DFT results

Cu₃ZnAl₂ (Imma), neutral Zn-on-Cu antisite defect (14-fold site), 24-atom simulation cell by PBEsol → density of states within about 0.4 eV of the Fermi level 0.214 states/eV per atom
indium monotelluride, neutral vacancy on the In sublattice in a sheet, 36-atom simulation cell by r²SCAN → work function 5.4 eV
Zr₃Nb₂Ge₃ (P6₃/mcm), neutral vacancy on the Nb sublattice, 32-atom simulation cell by PBEsol → density of states within about 0.4 eV of the Fermi level 0.565 states/eV per atom
InGaAsSb (P2221), Te substituting for Sb, 1 in 8 by PBEsol → substitution energy 0.0 eV
Sn₂Ge₇Si₃ (Cm) by PBEsol → bulk modulus 66 GPa
Mg₉In₄ (I4/m), neutral vacancy on the Mg sublattice (site 1 of 3), 39-atom simulation cell by HSE12 → density of states within about 0.4 eV of the Fermi level 0.331 states/eV per atom
Ca₂CoTeO₆ (P2₁/c) by HSE06 → volume 12 Å³ per atom
Ti₂Co₃NiSi₂Ge₂ (C2) by r²SCAN → volume 13 Å³ per atom
B4PAsSb2 (Pmm2), Se substituting for As, 1 in 8 by PBEsol (remark: doubtful) → substitution energy 1.1 eV
Rb₂Al₂SeS₃ (P1) by TASK → onset of strong absorption (10 per μm) 6.368 eV, reflectance at 589 nm 7.939 %, refractive index at 589 nm 1.785, extinction coefficient at 589 nm 0.000, refractive index at 193 nm 2.421, extinction coefficient at 193 nm 0.166
Li3VS3Se (R3m) by HSE06 → onset of strong absorption (10 per μm) 3.229 eV, reflectance at 589 nm 13.75 %, refractive index at 589 nm 2.179, extinction coefficient at 589 nm 0.000, refractive index at 193 nm 1.767, extinction coefficient at 193 nm 1.641
ScWO4 (Cmmm) by PBEsol → bulk modulus 214 GPa
calcium triphosphide, (110) slab, thickness ~11 Å, Sb replacing the outermost P atoms by PBEsol → mean distance to the nearest neighbour 2.411 Å, height between the outermost atoms 10.39 Å, distance from a replaced site to the nearest atom of the rest of the film 2.514 Å
Y₂NiN₂ (I4/mmm), (001) surface, 11.9 Å thick film by PBEsol → work function 2.5 eV
W₄Mo₅ (I4/mmm), vanadium substitutional on W, 12.5% V doping by r2SCAN+SOC → density of states within about 0.4 eV of the Fermi level 0.504 states/eV per atom
Ag3AsS4 (Pmn21), Bi substituting for Ag (site 1 of 2), 1 in 12 by GW (G0W0@HSE06) → calculated widest gap near the Fermi level 2.160 eV, calculated gap between filled and empty levels 2.160 eV